Simulation summary

* tetragonal Ga2SiS(110) slab (space group I-42d, #122), film 11.7 angstroms in thickness: BEEF-vdW ionisation energy 5.39 eV
* tetragonal Zn2CdSTe2(100) slab (space group I-4m2, #119), film 4.2 angstroms in thickness: HISS ionisation energy 5.82 eV
* GeP, two-dimensional crystal: SCAN ionisation energy 5.95 eV
* rhombohedral ordered Hg0.75Zn0.25Te(11-20) slab (space group R3m, #160), film 11.3 angstroms in thickness: PBEsol+D3 ionisation energy 4.94 eV
* monoclinic ordered ZrSnS3.5Se0.5 (space group Pm, #6), two-dimensional crystal, N = 2 layers: HSE06+D3 (remark: doubtful) ionisation energy 7.08 eV
* triclinic Si2Te2I (space group P-1, #2), two-dimensional crystal, N = 2 layers: mTASK ionisation energy 5.02 eV
* H2MnOCl2 (space group Pnma), (100) surface, 8.9 Å film: HSE ionisation energy 6.92 eV
* orthorhombic ordered Mg0.4Cd0.6Se0.4Te0.6(100) slab (space group Imm2, #44), film 6.7 angstroms in thickness: HSE (remark: doubtful: the cells may differ in a second way, such as a distortion that only some of them made, so their differences needn't come from the stated change) ionisation energy 5.86 eV